formula; symmetry; case; theory; remark; result
amorphous In-Zn oxide (In:Zn = 1:5); -; "In atom (bonded to 5 O; 3.04 Å from the defect) at interstitial H (charge -1; as a hydroxyl; nearest metals Zn at 2.4 Å, Zn at 2.4 Å, Zn at 2.7 Å, Zn at 2.7 Å and Zn at 3.0 Å)"; r2SCAN meta-GGA; "not checked against measurements; a learned potential made the glass; it may ionize in a larger cell; metals trap two of the electrons, and in HSE06 such forms are almost never as stable as charge +1; includes a lasting rearrangement of the glass; without the cell's charged background, about 0.2 eV higher per unit of positive charge; with the core hole its sign may differ"; "initial-state In 1s binding energy relative to the average for indium in the defect-free film -0.06 eV; ΔE_B(In 1s, initial state) with respect to the same site in the defect-free cell -0.12 eV"
reaction PtF6* + Si* → PtF5* + SiF* on the Pt(111) surface; -; -; rev-vdW-DF2; "this method missed its lab check; the saddle is only one stage's, and another may be higher; a lower minimum lies just before the saddle; DFT didn't follow the whole path; the top lies below the separated reactants or products"; activation energy relative to the separately adsorbed reactants -0.07 eV
In-Zn-O in the amorphous phase (In:Zn at. ratio 1:3); -; "O atom (bonded to 4 Zn; 3.89 Å from the defect) at an O vacancy holding two H (charge 0; as two H on metals; the missing O was bonded to 1 In and 3 Zn; nearest metals In at 2.0 Å, Zn at 2.1 Å, Zn at 2.1 Å, Zn at 2.3 Å and In at 3.3 Å)"; LAK on r2SCAN geometries; "such values missed their lab check; a learned potential made the glass"; C_Q(¹⁷O) 3.35 MHz
aqueous conversion of [Hf(C5H7O2)2(OH)2(H2O)] (pentagonal bipyramidal, singlet, ligand bound by 4 carbonyl O) to [Hf(C5H7O2)2(OH)2] (octahedral, singlet, ligand bound by 4 carbonyl O); -; "balanced by liquid water; ligand, in any protonation state: acetylacetonate"; LC-ωPBE-D3(BJ)/SMD//B3LYP-D4 with no outer waters; not checked against measurements; change in standard Gibbs free energy at 25 °C -21.7 kJ mol⁻¹
GaAs; -; Na_Ga center, net spin 1 μB at charge -1 and 0 μB at charge -2; DD-r2SCAN; "from an extrapolated curve; such barriers missed their lab check, and real ones can be far lower"; "classical thermal barrier for hole capture from the 1D configuration-coordinate model, starting charge state -2 0.17 eV; Marcus barrier for valence-band hole capture by the -2 charge state 0.10 eV"
aqueous oxidation of the Si-B bond of Si(OH)3-BH3⁻ (a cluster model of boron-doped silicon) by H2O2; -; 3 further explicit waters, etchant at 1 mol/L, an alternative to the lowest path found, multistep oxidation; PBE0-D3(BJ)/SMD//B3LYP-D4; this method missed its lab check; free energy of activation ΔG_act (25 °C, max. rise from reactants or any prior minimum) 130.7 kJ mol⁻¹
Mo(CH3O)Cl4 + CH3OH → Mo(CH3O)2Cl3 + HCl (gas-phase protonolysis); -; -; ωB97M-V//ωB97X-D3(BJ); this method missed its lab check on transition metals' reaction enthalpies; "molar reaction enthalpy Δ_rH at T = 298 K -28.1 kJ mol⁻¹; free enthalpy of reaction Δ_rG at 100 °C and 1 bar -17.5 kJ mol⁻¹; free enthalpy of reaction Δ_rG at 200 °C and 1 bar -14.6 kJ mol⁻¹; free enthalpy of reaction Δ_rG at 300 °C and 1 bar -11.8 kJ mol⁻¹; free enthalpy of reaction Δ_rG at 400 °C and 1 bar -9.1 kJ mol⁻¹"
pristine (111) facet of Ag; -; ordered monolayer of C6H6O (R-OH → RO* + ½ H2, R = phenyl), 3.47 molecules per nm², 1 per cell; BEEF-vdW on rev-vdW-DF2 geometries; not checked against measurements; "reaction energy per molecule relative to the uncoated surface and gas-phase molecules (negative = favorable) 0.30 eV; work function of the unfunctionalized surface 4.68 eV"
OH coadsorbed with acac on Ir(111) (acac preadsorbed at 1.9 nm⁻²); -; 1.61 nm² cell, acac: acetylacetonate; RPBE//rev-vdW-DF2; the same calculation in rev-vdW-DF2 missed its lab check on clean surfaces; reaction energy of formation from gaseous H2O and gaseous H2 0.54 eV
amorphous In-Ga oxide (In:Ga = 2:1); -; "In atom (bonded to 5 O; 2.74 Å from the defect) at interstitial H (charge +1; as a hydroxyl; nearest metals In at 2.5 Å, In at 2.7 Å, In at 2.7 Å, In at 2.8 Å and In at 2.9 Å)"; r2SCAN meta-GGA; "such values missed their lab check, which had only other elements; a learned potential made the glass"; "¹¹⁵In quadrupolar coupling constant C_Q -200 MHz; electric-field-gradient (EFG) asymmetry η 0.52"
a-InGaZnO4 with 6.9 surface OH sites per nm²; -; "band of the bend of NH bonded to C and Si (the lower in wavenumber of 2 such; one mode per cell) at the reacting site before the step O-SiH2(NHtBu)* + H2O → O-SiH2(OH)* + tBuNH2 (earlier: SiH2(NHtBu)2 binds at O-H and loses NHtBu as tBuNH2), 1.2 nm² cell"; r2SCAN+rVV10; one small patch, and a learned potential made the glass; weight of the assigned motion in the band 65 %
4H-SiC; P63mc; C_i-Ti_Si, 4H polytype, charge +1, spin 1/2, on the quasi-cubic site of Si, about Cs symmetry, nucleus: C with 1 C at 1.29 Å, 1 Si at 1.78 Å and 1 Ti at 2.07 Å, part of the defect, 1.29 Å from the atom with the most spin; DD-PBE0 on HSE06 geometries; this charge is never the stable one; "¹³C Fermi contact term a -10.3 MHz; b(¹³C) (where A∥ = a + 2b) 15.9 MHz; Voronoi spin population of the atom 0.137 electrons"
hydroxylated α-Al2O3(0001), with 15.3 bridging OH per nm²; -; "band of the rock of CH3 bonded to C (mixed with the twist of CH2 bonded to C and Zn; the higher in wavenumber of 2 such; one mode per cell) at the reacting site after the step O-SiMe3* + ZnEt2 → O-ZnEt* + SiMe3Et (earlier: SiMe3(NMe2) binds at O-H and loses NMe2 as HNMe2), 1.4 nm² cell"; r2SCAN+rVV10; the product may have lower forms; weight of the assigned motion in the band 45 %
amorphous Ga-Zn oxide (Ga:Zn = 1:2); -; "Zn atom (bonded to 5 O; to 4 O without the defect; 3.00 Å from the defect) at an O vacancy (charge +2; the missing O was bonded to 4 Zn; nearest metals Zn at 1.9 Å, Zn at 2.1 Å, Zn at 2.4 Å, Zn at 3.0 Å and Zn at 3.3 Å)"; HSE06 on r2SCAN geometries; "such values missed their lab check; a learned potential made the glass"; C_Q(⁶⁷Zn) -24.7 MHz
AlN; -; Mo_Al center, net spin 1 μB at charge +2 and 2 μB at charge +1; r2SCAN meta-GGA; -; "ΔQ in the one-dimensional configuration coordinate diagram (+2/+1) 1.01 amu^½ Å; peak atomic displacement for the +2/+1 charge-state pair 0.08 angstrom"
α-AlF3(01-12) at its fivefold site; -; reaction Al(OH)2* + F* → Al vacancy + AlF(OH)2(g) at a top Al atom (originally bonded to 5 F), 1.92 nm² cell; RPBE//r2SCAN+rVV10; not checked against measurements; energy cost of releasing the etch product from the surface into the gas phase 3.69 eV